Simulation summary

According to DFT-PBEsol, ZnInGaSnN4 (space group Pm) has a vt (polycrystal) of 3.179 km/s and a θD^el of 445.2 K.

At the DFT-r2SCAN level, the sodium lithium indium iodide Na₂LiInI₄ (space group I4/mmm) (remark: without LO-TO splitting) shows a highest optical phonon frequency at Γ of 240 cm^-1.